DFT results

[r2SCAN and r2SCAN+rVV10] ordered AlSb0.5P0.5 (P-4m2) (remark: signs depend on the cell's orientation): linear electrooptic coefficient r13 (ionic term) = 0.51 pm/V, linear electrooptic coefficient r51 (ionic term) = 0.63 pm/V
[r2SCAN] N2OSrW (Pca2_1) (remark: signs depend on the cell's orientation): linear electrooptic coefficient r33 (ionic term) = -9.23 pm/V, linear electrooptic coefficient r51 (ionic term) = -8.21 pm/V, linear electrooptic coefficient r42 (ionic term) = -8.03 pm/V, linear electrooptic coefficient r13 (ionic term) = 7.86 pm/V, linear electrooptic coefficient r23 (ionic term) = 1.59 pm/V
[r2SCAN] H4MgSr (Cmc2_1) (remark: signs depend on the cell's orientation): linear electrooptic coefficient r33 (ionic term) = -1.45 pm/V, linear electrooptic coefficient r42 (ionic term) = -1.36 pm/V, linear electrooptic coefficient r13 (ionic term) = -0.26 pm/V, linear electrooptic coefficient r23 (ionic term) = 0.20 pm/V, linear electrooptic coefficient r51 (ionic term) = 0.06 pm/V
[r2SCAN] Mg2O8Sn3 (P6_3mc) (remark: signs depend on the cell's orientation): linear electrooptic coefficient r33 (ionic term) = 0.54 pm/V, linear electrooptic coefficient r13 (ionic term) = -0.57 pm/V, linear electrooptic coefficient r51 (ionic term) = -0.13 pm/V
[r2SCAN] α-gallium arsenate (remark: signs depend on the cell's orientation): linear electrooptic coefficient r11 (ionic term) = -0.26 pm/V, linear electrooptic coefficient r41 (ionic term) = -0.02 pm/V
[r2SCAN] GaIrS2Sn (Cm) (remark: signs depend on the cell's orientation): linear electrooptic coefficient r11 (ionic term) = -0.45 pm/V, linear electrooptic coefficient r21 (ionic term) = -0.18 pm/V, linear electrooptic coefficient r62 (ionic term) = 0.19 pm/V, linear electrooptic coefficient r23 (ionic term) = 0.13 pm/V, linear electrooptic coefficient r31 (ionic term) = 0.29 pm/V, linear electrooptic coefficient r53 (ionic term) = 0.22 pm/V
[r2SCAN] cesium cadmium phosphate (P2_1) (remark: signs depend on the cell's orientation): linear electrooptic coefficient r52 (ionic term) = 0.58 pm/V, linear electrooptic coefficient r41 (ionic term) = 0.46 pm/V, linear electrooptic coefficient r61 (ionic term) = -0.27 pm/V, linear electrooptic coefficient r22 (ionic term) = -0.10 pm/V, linear electrooptic coefficient r43 (ionic term) = -0.28 pm/V, linear electrooptic coefficient r63 (ionic term) = -0.10 pm/V
[r2SCAN] GaInS3SeZn (P1) (remark: signs depend on the cell's orientation): linear electrooptic coefficient r52 (ionic term) = 0.78 pm/V, linear electrooptic coefficient r41 (ionic term) = 0.80 pm/V, linear electrooptic coefficient r63 (ionic term) = 0.44 pm/V, linear electrooptic coefficient r43 (ionic term) = 0.20 pm/V, linear electrooptic coefficient r51 (ionic term) = 0.00 pm/V, linear electrooptic coefficient r22 (ionic term) = 0.21 pm/V
[r2SCAN and r2SCAN+rVV10] o-silicon phosphide (remark: signs depend on the cell's orientation): linear electrooptic coefficient r42 (ionic term) = -0.01 pm/V, linear electrooptic coefficient r23 (ionic term) = 0.03 pm/V, linear electrooptic coefficient r51 (ionic term) = -0.02 pm/V, linear electrooptic coefficient r13 (ionic term) = 0.00 pm/V, linear electrooptic coefficient r33 (ionic term) = -0.02 pm/V
[r2SCAN] CdS3Zn2 (Cc) (remark: signs depend on the cell's orientation): linear electrooptic coefficient r33 (ionic term) = -0.82 pm/V, linear electrooptic coefficient r21 (ionic term) = -0.59 pm/V, linear electrooptic coefficient r11 (ionic term) = 0.55 pm/V, linear electrooptic coefficient r62 (ionic term) = -0.55 pm/V, linear electrooptic coefficient r23 (ionic term) = 0.46 pm/V, linear electrooptic coefficient r13 (ionic term) = 0.43 pm/V
[r2SCAN] As4GeSiZn2 (I-4) (remark: signs depend on the cell's orientation): linear electrooptic coefficient r63 (ionic term) = 0.59 pm/V, linear electrooptic coefficient r41 (ionic term) = 0.63 pm/V, linear electrooptic coefficient r51 (ionic term) = -0.02 pm/V, linear electrooptic coefficient r13 (ionic term) = -0.07 pm/V
[r2SCAN] BiCu2O2S2Y (P4mm) (remark: signs depend on the cell's orientation): linear electrooptic coefficient r51 (ionic term) = -11.4 pm/V, linear electrooptic coefficient r13 (ionic term) = -2.81 pm/V, linear electrooptic coefficient r33 (ionic term) = 1.59 pm/V